DFT results

Calculations on gaseous ZrHCl (name: chlorohydridozirconium) with ωB97M-V without VV10//ωB97X-D3(BJ) yield a net dipole moment of 2.94 D.
Calculations on the gas-phase ligand exchange TaCl5 + Al(C2H5)3 → Ta(C2H5)Cl4 + Al(C2H5)2Cl with transition-state theory with Eckart tunneling on PBE0-D3(BJ)//ωB97X-D3(BJ) (remark: not checked against measurements; overstated, as the saddle lies below the reactants) yield a log10 k at 100 °C (high-pressure limit, k in cm³ molecule⁻¹ s⁻¹) of -9.6, a log10 k at 200 °C (high-pressure limit, k in cm³ molecule⁻¹ s⁻¹) of -9.9, a log10 k at 300 °C (high-pressure limit, k in cm³ molecule⁻¹ s⁻¹) of -10.7 and a log10 k at 400 °C (high-pressure limit, k in cm³ molecule⁻¹ s⁻¹) of -11.4.
With LDA on r²SCAN+rVV10 geometries, we obtain for a free-standing (101) film of 12 cation layers cut from polar orthorhombic (Pca21) Hf0.5Zr0.5O2 (polar axis c, Hf and Zr in alternate planes, bare) (remark: not checked against measurements; includes the effect of the field from its faces' net charge; it may have no barrier to the lower form; only metastable) a surface excess energy per unit area relative to the parent crystal, averaged over both sides of 2.179 J/m^2 and a relative energy with the bulk monoclinic (P21/c) phase set to zero of 460.4 meV per cation.
Calculations on Si₃Ge:As (P-4m2, [As] = 1.9×10²⁰ cm⁻³, 1.56% of Ge sites) (ordered alloy supercell, periodic charge-neutral doping, pristine r2SCAN lattice constants, SOC not included) with LAK on r²SCAN geometries (remark: the same calculation in HSE06 missed its lab check) yield a calculated Eg(doped) − Eg(undoped), taken between host-like band edges of -0.035 eV.
With PBE0-D3(BJ)//ωB97X-D3(BJ), we obtain for the gas-phase dissociation MoOCl(OiPr) → MoO(OiPr) + Cl (remark: not checked against measurements) a bond dissociation energy at 0 K of 4.32 eV.
With LAK on r²SCAN geometries, we obtain for an In atom (neighbours O at 2.06, 2.07, 2.07 and 2.13 Å; nearest metal In at 3.24 Å; 2.23 Å from the defect) at an O vacancy (charge +2; the missing O was bonded to 3 In; nearest metals In at 2.2 Å, In at 2.5 Å, Ga at 2.7 Å, Zn at 2.7 Å and Zn at 2.8 Å) in amorphous In-Ga-Zn oxide (In:Ga:Zn = 2:1:1) (remark: such values missed their lab check, which had only other elements; a learned potential made the glass; includes a lasting rearrangement of the glass) a ¹¹⁵In quadrupole coupling C_Q (eQV_zz/h) of 221 MHz and an electric field gradient asymmetry parameter of 0.80.
Calculations on a Zn atom (bonded to 5 O at 1.91 to 2.25 Å) in a-In–Ga–Zn–O with cation ratio In:Ga:Zn = 3:1:1 (pristine structure from quench run 4) with HSE06 on r²SCAN geometries (remark: such values missed their lab check; a learned potential made the glass; the sign means little, as η is near 1) yield a ⁶⁷Zn C_Q of 18.1 MHz.
Calculations on an O atom (bonded to 3 Ga and 1 Zn; 2.14 Å from the defect) at an O vacancy holding one H (charge -1; as H on metal; the missing O was bonded to 3 Ga; nearest metals Ga at 1.5 Å, Ga at 1.7 Å, Ga at 1.9 Å, Ga at 3.3 Å and Ga at 3.5 Å) in non-crystalline Ga-Zn oxide of metal composition Ga:Zn = 5:1 with DFT-r2SCAN (remark: such values missed their lab check; a learned potential made the glass; metals trap two of the electrons, and in HSE06 such forms are almost never as stable as charge +1) yield a C_Q (e²qQ/h) of ¹⁷O of -2.35 MHz and an electric field gradient asymmetry parameter of 0.25.
With ωB97X-D3(BJ), we obtain for gaseous SiH2(NiPr2)⁺ (singlet, cation of: (diisopropylamido)dihydridosilicon) an E_ZPE of 5.839 eV.
With ωB97M-V/SMD//B3LYP-D4, we obtain for the first transition state in the aqueous cleavage of the Si-N bond of Si(OSiH3)(NH2)2-NHSiH3 (a cluster model of silicon oxynitride) by H3PO4 (3 further explicit waters, etchant at 1 mol/L, associative path; at this point: Si-O forms) a WBI of the Si–N bond to the leaving group of 0.83, an IAO atomic charge at the Si centre of 1.80 e, an intrinsic atomic orbital (IAO) charge of the departing nitrogen of -1.17 e and a Si-O WBO (bond being formed) of 0.15.
Calculations on the gas-phase reaction GeMe3(OtBu) → GeMe3 + OtBu with a collision-limit estimate on ωB97M-V//PBE0-D3(BJ) (remark: not checked against measurements) yield a log10 of an upper bound on the high-pressure rate constant in s⁻¹ at 200 °C of -23.3, a log10 of an upper bound on the high-pressure rate constant in s⁻¹ at 300 °C of -15.9 and a log10 of an upper bound on the high-pressure rate constant in s⁻¹ at 400 °C of -10.6.
Calculations on AlH₂(Me-amd) on Al/Sc-terminated Al₃Sc(111) (Me-amd: N,N'-dimethylacetamidinate) with rev-vdW-DF2 (remark: this method missed its lab check on binding energies; some starts fell apart, so it may be short-lived) yield a Gibbs free energy change on adsorption (harmonic) at 200 °C and 10 Pa of 0.15 eV, a Gibbs free energy change on adsorption (harmonic) at 300 °C and 10 Pa of 0.50 eV and a Gibbs free energy change on adsorption (harmonic) at 400 °C and 10 Pa of 0.84 eV.
Calculations on the reaction Si-N + H2 → Si-H + H-N of one molecule with one Si-N bond in hydrogenated silicon nitride glass (SiN:H, H atomic fraction 20%) represented by Si₄₄N₆₂H₂₆ (breaking one 1.88 Å bond, chosen for its low saddle-point energy, between an attacked Si with 4 N ligands and a leaving N linking 3 Si at 119° and 129° to the bond) with r²SCAN+rVV10 (remark: barely checked against measurements; the glass is a bond-switching model; probably about 0.2 eV too low, to judge by coupled cluster on molecules) yield an E_act with respect to the molecule's most favorable state next to the bond of 1.01 eV.
With HSE06 on r²SCAN geometries, we obtain for an O vacancy (charge +1; the missing O was bonded to 4 Zn; nearest metals Zn at 2.0 Å, Zn at 2.1 Å, Zn at 2.2 Å, Zn at 3.2 Å and Zn at 3.3 Å) in amorphous In-Ga-Zn oxide (In:Ga:Zn = 1:1:4) (remark: not checked against measurements; a learned potential made the glass; this form is never the stable one in HSE06) an overall ESR hyperfine broadening from In, Ga and H nuclei (standard deviation σ) of 11.2 mT, an rms width of the whole ESR spectrum from In, Ga and H hyperfine coupling with the dominant nucleus omitted of 8.1 mT and a spin participation ratio (as a fraction of a cell of about 160 atoms) of 0.059.
With RPBE on rescaled rev-vdW-DF2 geometries, we obtain for substitutional B at the Si site 0.7 Å below the Si/Ti-terminated TiSi(210) surface (axes b < c < a) (remark: the same calculation in rev-vdW-DF2 missed its lab check on pure metals) an energy change on replacing one silicon atom with boron drawn from gaseous BH₃ less 3/2 H₂, the removed atom going to solid silicon of 0.25 eV and a seg. energy (ref. like site at depth 5.0 Å, negative favors this site) of 0.56 eV.
Calculations on the reaction ZrCl4 → ZrCl3* + Cl* at a full inhibitor layer of butanethiol (bound by BuSH → C4H9* + S* + ½ H2; 2.7 per nm²), less one molecule per cell, on clean W(110) (A = 1.48 nm², P = 10 Pa) with transition-state theory on optB88-vdW//r²SCAN+rVV10 (remark: not checked against measurements; no saddle was found; the products lie above the transition state; with estimated vibrations) yield a log10 of the forward turnover frequency in s⁻¹ at 250 °C, neglecting the reverse reaction of 4.2.